DFT results

Crystal & System & Functional & Remark & Result \\
\hline
3-atom Ir cluster on hydroxylated α-Al2O3(0001), with 15.3 bridging OH per nm² & minimum-energy configuration found, non-reacted with the surface & r²SCAN+rVV10 & this method missed its lab check & binding energy per atom against isolated adatoms (positive if bound) 2.22 eV; energy to detach one atom as an isolated adatom 3.38 eV; energy per atom relative to the bulk metal 3.96 eV; binding energy per atom against free atoms (positive if bound) 3.62 eV \\
adsorbed aluminum cluster of 4 atoms on clean GaAs(110) & minimum-energy configuration found, non-reacted with the surface & HSE06+D3(BJ)//r²SCAN+rVV10 & the same calculation in r2SCAN+rVV10 missed its lab check; the flat form isn't level & binding energy per atom against isolated adatoms (positive if bound) 0.71 eV; binding energy per atom against free atoms (positive if bound) 3.01 eV; energy to split into adsorbed clusters of 2 and 2 atoms 1.58 eV \\
3-atom Al cluster on a free-standing MoS2 monolayer with 1/16 of the top-layer S atoms removed & minimum-energy configuration found, non-reacted with the surface & rev-vdW-DF2 & the same calculation in r2SCAN+rVV10 missed its lab check; each separated part has a vacancy of its own; a much lower form may have been missed; a cluster changed between flat and heaped in this method; the flat form isn't level & binding energy per atom against isolated adatoms (positive if bound) 0.20 eV; energy to detach one atom as an isolated adatom 0.05 eV \\
Rh_5 cluster adsorbed on Rh(111) & minimum-energy configuration found, non-reacted with the surface & DFT-PBEsol & the same calculation in r2SCAN+rVV10 missed its lab check; its magnetic state differs between methods & binding energy per atom against isolated adatoms (positive if bound) 0.79 eV; energy to detach one atom as an isolated adatom 1.26 eV; energy per atom relative to the bulk metal 0.93 eV; binding energy per atom against free atoms (positive if bound) 5.74 eV; energy to split into adsorbed clusters of 3 and 2 atoms 1.58 eV \\
a 3-atom Mo cluster on α-cristobalite SiO2(101) with 4.9 Si-H per nm² & lowest form found, unreacted with the surface & r²SCAN+rVV10 & this method missed its lab check; rests on an intact structure that is metastable against reacting with the surface & binding energy per atom against isolated adatoms (positive if bound) 1.44 eV; energy to detach one atom as an isolated adatom 1.77 eV; energy per atom relative to the bulk metal 4.31 eV; binding energy per atom against free atoms (positive if bound) 1.68 eV \\
Mg4 cluster on Cu(111) & minimum-energy configuration found, non-reacted with the surface & RPBE & the same calculation in r2SCAN+rVV10 missed its lab check & binding energy per atom against isolated adatoms (positive if bound) -0.02 eV; energy per atom relative to the bulk metal 0.01 eV; binding energy per atom against free atoms (positive if bound) 1.33 eV; energy to split into adsorbed clusters of 2 and 2 atoms 0.11 eV \\
adsorbed tungsten cluster of 4 atoms on clean AlN(10-10) & minimum-energy configuration found, non-reacted with the surface & HSE06+D3(BJ)//r²SCAN+rVV10 & the same calculation in r2SCAN+rVV10 missed its lab check & binding energy per atom against isolated adatoms (positive if bound) 1.91 eV; binding energy per atom against free atoms (positive if bound) 5.29 eV; energy to split into adsorbed clusters of 2 and 2 atoms 2.07 eV \\
Rh2 cluster on Ti(0001) & minimum-energy configuration found, non-reacted with the surface & DFT-PBEsol & the same calculation in r2SCAN+rVV10 missed its lab check; includes a change of the slab's own moment; the program warned about an electronic state; the slab's magnetism may be an artefact & binding energy per atom against isolated adatoms (positive if bound) -0.06 eV; energy to detach one atom as an isolated adatom -0.11 eV; energy per atom relative to the bulk metal -0.93 eV; binding energy per atom against free atoms (positive if bound) 7.60 eV \\
Ti6 cluster on Mo(110) & minimum-energy configuration found, non-reacted with the surface & r²SCAN+rVV10 & this method missed its lab check & binding energy per atom against isolated adatoms (positive if bound) 0.29 eV; energy to detach one atom as an isolated adatom 0.39 eV; energy per atom relative to the bulk metal -0.26 eV; binding energy per atom against free atoms (positive if bound) 5.14 eV; energy to split into adsorbed clusters of 4 and 2 atoms 0.55 eV; energy to split into adsorbed clusters of 3 and 3 atoms 0.66 eV \\
Mo_6 on tetragonal W2N (β-Mo2N type), clean (001) surface & minimum-energy configuration found, non-reacted with the surface & DFT-PBEsol & the same calculation in r2SCAN+rVV10 missed its lab check; rests on an intact structure that is metastable against reacting with the surface; the surface is metastable, as it has a lower form & binding energy per atom against isolated adatoms (positive if bound) 0.77 eV; energy to detach one atom as an isolated adatom 0.98 eV; energy per atom relative to the bulk metal 1.10 eV; binding energy per atom against free atoms (positive if bound) 6.02 eV; energy to split into adsorbed clusters of 4 and 2 atoms 1.37 eV; energy to split into adsorbed clusters of 3 and 3 atoms 1.47 eV \\
a 4-atom Ir cluster on bare WC(0001), ending in W & lowest form found, unreacted with the surface & RPBE & the same calculation in r2SCAN+rVV10 missed its lab check; a larger cell may hold a lower, longer shape & binding energy per atom against isolated adatoms (positive if bound) 0.17 eV; energy to detach one atom as an isolated adatom 0.28 eV; energy per atom relative to the bulk metal -0.24 eV; binding energy per atom against free atoms (positive if bound) 6.77 eV; energy to split into adsorbed clusters of 2 and 2 atoms 0.83 eV \\
a 3-atom Co cluster on bare NiSi(010), in the setting Pnma, whose b is the shortest axis & lowest form found, including any reaction with the surface & r²SCAN+rVV10 & this method missed its lab check; may include a change of the surface itself; it reacts with the surface, and a lower structure may well be missing; the thin slab distorts; the surface is metastable, as it has a lower form & binding energy per atom against isolated adatoms (positive if bound) 0.06 eV; binding energy per atom against free atoms (positive if bound) 5.09 eV \\
In5 cluster on Ta(110) & minimum-energy configuration found, non-reacted with the surface & DFT-PBEsol & the same calculation in r2SCAN+rVV10 missed its lab check & binding energy per atom against isolated adatoms (positive if bound) 0.30 eV; energy to detach one atom as an isolated adatom 0.42 eV; binding energy per atom against free atoms (positive if bound) 3.38 eV; energy to split into adsorbed clusters of 3 and 2 atoms 0.57 eV \\
Au_4 on 2D hexagonal BN (monolayer) & minimum-energy configuration found, non-reacted with the surface & DFT-PBEsol & the same calculation in r2SCAN+rVV10 missed its lab check; a cluster changed between flat and heaped in this method; the flat form may be barely stable, or a saddle & binding energy per atom against isolated adatoms (positive if bound) 1.66 eV; energy to detach one atom as an isolated adatom 2.61 eV; energy per atom relative to the bulk metal 1.67 eV; binding energy per atom against free atoms (positive if bound) 2.07 eV; energy to split into adsorbed clusters of 2 and 2 atoms 1.00 eV \\
adsorbed silver cluster of 4 atoms on clean TiC(100) & minimum-energy configuration found, non-reacted with the surface & RPBE & the same calculation in r2SCAN+rVV10 missed its lab check & binding energy per atom against isolated adatoms (positive if bound) 0.48 eV; energy to detach one atom as an isolated adatom 0.42 eV; energy per atom relative to the bulk metal 0.51 eV; binding energy per atom against free atoms (positive if bound) 1.51 eV; energy to split into adsorbed clusters of 2 and 2 atoms 1.21 eV \\
a 6-atom Ti cluster on Ru(0001) & lowest form found, unreacted with the surface & RPBE & the same calculation in r2SCAN+rVV10 missed its lab check; a larger cell may hold a lower, longer shape & binding energy per atom against isolated adatoms (positive if bound) -0.17 eV; energy to detach one atom as an isolated adatom -0.38 eV; energy per atom relative to the bulk metal -0.63 eV; binding energy per atom against free atoms (positive if bound) 5.44 eV; energy to split into adsorbed clusters of 4 and 2 atoms -0.56 eV; energy to split into adsorbed clusters of 3 and 3 atoms -0.84 eV \\
4-atom Rh cluster on bare distorted cubic TaN(100) & minimum-energy configuration found, non-reacted with the surface & DFT-PBEsol & the same calculation in r2SCAN+rVV10 missed its lab check; a soft, vacancy-free slab, unlike the real crystal & binding energy per atom against isolated adatoms (positive if bound) 0.37 eV; energy to detach one atom as an isolated adatom 0.58 eV; energy per atom relative to the bulk metal 1.07 eV; binding energy per atom against free atoms (positive if bound) 5.61 eV; energy to split into adsorbed clusters of 2 and 2 atoms 0.69 eV \\
a 3-atom Co cluster on Si(100)-(2×1), with one NH2 and one H on each dimer, and every NH2 on the same side of the row & lowest form found, including any reaction with the surface & DFT-PBEsol & the same calculation in r2SCAN+rVV10 missed its lab check; an atom lies within the surface; may include a change of the surface itself; it reacts with the surface, and a lower structure may well be missing & binding energy per atom against isolated adatoms (positive if bound) 0.01 eV \\
Ir 5-atom cluster supported on TiN(111) with a complete O layer occupying the next layer of N sites & minimum-energy configuration found, non-reacted with the surface & DFT-PBEsol & the same calculation in r2SCAN+rVV10 missed its lab check; rests on an intact structure that is metastable against reacting with the surface; an idealized termination & binding energy per atom against isolated adatoms (positive if bound) 2.85 eV; energy to detach one atom as an isolated adatom 3.85 eV; energy per atom relative to the bulk metal 3.27 eV; binding energy per atom against free atoms (positive if bound) 5.10 eV; energy to split into adsorbed clusters of 3 and 2 atoms 4.83 eV \\
a 2-atom In cluster on bare MgO(100) & lowest form found, unreacted with the surface & rev-vdW-DF2 & the same calculation in r2SCAN+rVV10 missed its lab check & binding energy per atom against isolated adatoms (positive if bound) 0.59 eV; energy to detach one atom as an isolated adatom 1.18 eV; binding energy per atom against free atoms (positive if bound) 1.30 eV \\
adsorbed silver cluster of 6 atoms on single-layer WSe2 & minimum-energy configuration found, non-reacted with the surface & HSE06+D3(BJ)//r²SCAN+rVV10 & the same calculation in r2SCAN+rVV10 missed its lab check & binding energy per atom against isolated adatoms (positive if bound) 1.09 eV; binding energy per atom against free atoms (positive if bound) 1.85 eV; energy to split into adsorbed clusters of 4 and 2 atoms 2.08 eV \\
Ag6 cluster on Al(111) & minimum-energy configuration found, non-reacted with the surface & RPBE & the same calculation in r2SCAN+rVV10 missed its lab check; a larger cell may hold a lower, longer shape & binding energy per atom against isolated adatoms (positive if bound) 0.22 eV; energy to detach one atom as an isolated adatom 0.35 eV; energy per atom relative to the bulk metal 0.04 eV; binding energy per atom against free atoms (positive if bound) 1.97 eV; energy to split into adsorbed clusters of 4 and 2 atoms 0.47 eV; energy to split into adsorbed clusters of 3 and 3 atoms 0.40 eV \\
Ir2/4H-SiC(0001):H (one H on each top-layer Si) & lowest-energy configuration found, surface reaction allowed & rev-vdW-DF2 & the same calculation in r2SCAN+rVV10 missed its lab check; it reacts with the surface, and a lower structure may well be missing & binding energy per atom against isolated adatoms (positive if bound) 0.63 eV; energy per atom relative to the bulk metal 2.20 eV; binding energy per atom against free atoms (positive if bound) 5.51 eV \\
a 5-atom Sn cluster on graphene & lowest form found, unreacted with the surface & rev-vdW-DF2 & the same calculation in r2SCAN+rVV10 missed its lab check & binding energy per atom against isolated adatoms (positive if bound) 2.09 eV; energy to detach one atom as an isolated adatom 2.56 eV; energy to split into adsorbed clusters of 3 and 2 atoms 3.78 eV \\
Cu_6/Ge(100)-p(2×2), clean, asymmetric dimers & minimum-energy configuration found, non-reacted with the surface & HSE06+D3(BJ)//r²SCAN+rVV10 & the same calculation in r2SCAN+rVV10 missed its lab check; an atom lies within the surface; includes the cost of raising sunken adatoms to the surface & binding energy per atom against isolated adatoms (positive if bound) 0.39 eV \\
adsorbed tungsten cluster of 3 atoms on clean TaC(100) & minimum-energy configuration found, non-reacted with the surface & r²SCAN+rVV10 & this method missed its lab check & binding energy per atom against isolated adatoms (positive if bound) 1.52 eV; energy to detach one atom as an isolated adatom 2.20 eV; energy per atom relative to the bulk metal 2.55 eV; binding energy per atom against free atoms (positive if bound) 5.81 eV \\
2-atom Ir cluster on β-Si3N4(0001) with 6.0 Si-H and 6.0 NH per nm² & lowest-energy configuration found, surface reaction allowed & rev-vdW-DF2 & the same calculation in r2SCAN+rVV10 missed its lab check; it reacts with the surface, and a lower structure may well be missing & binding energy per atom against isolated adatoms (positive if bound) 1.13 eV; energy per atom relative to the bulk metal 2.42 eV; binding energy per atom against free atoms (positive if bound) 5.29 eV \\
a 5-atom Ir cluster on Co(0001) & lowest form found, unreacted with the surface & RPBE & the same calculation in r2SCAN+rVV10 missed its lab check; a larger cell may hold a lower, longer shape; rests on an intact structure that is metastable against reacting with the surface & binding energy per atom against isolated adatoms (positive if bound) 0.53 eV; energy to detach one atom as an isolated adatom 0.73 eV; energy per atom relative to the bulk metal 1.03 eV; binding energy per atom against free atoms (positive if bound) 5.50 eV; energy to split into adsorbed clusters of 3 and 2 atoms 1.25 eV \\
a 3-atom Rh cluster on W(110), with half a layer of O in threefold hollows (2×1) & lowest form found, including any reaction with the surface & r²SCAN+rVV10 & this method missed its lab check; it reacts with the surface, and a lower structure may well be missing & binding energy per atom against isolated adatoms (positive if bound) 0.56 eV; energy per atom relative to the bulk metal 0.10 eV; binding energy per atom against free atoms (positive if bound) 5.69 eV \\
2-atom Mo cluster on hydroxylated monoclinic HfO2(-111), with 2.3 terminal OH and 2.3 bridging OH per nm² & minimum-energy configuration found, non-reacted with the surface & DFT-PBEsol & the same calculation in r2SCAN+rVV10 missed its lab check; a cluster changed between flat and heaped in this method & binding energy per atom against isolated adatoms (positive if bound) 1.50 eV; energy to detach one atom as an isolated adatom 2.99 eV; energy per atom relative to the bulk metal 3.63 eV; binding energy per atom against free atoms (positive if bound) 3.49 eV \\
5-atom silver cluster supported on bare β-Mo2N(001) & minimum-energy configuration found, non-reacted with the surface & RPBE & the same calculation in r2SCAN+rVV10 missed its lab check & binding energy per atom against isolated adatoms (positive if bound) 0.08 eV; energy per atom relative to the bulk metal -0.03 eV; binding energy per atom against free atoms (positive if bound) 2.04 eV \\
Co3 cluster on Pt(111) & minimum-energy configuration found, non-reacted with the surface & RPBE & the same calculation in r2SCAN+rVV10 missed its lab check & binding energy per atom against isolated adatoms (positive if bound) 0.24 eV; energy to detach one atom as an isolated adatom 0.62 eV; energy per atom relative to the bulk metal 0.69 eV; binding energy per atom against free atoms (positive if bound) 3.66 eV \\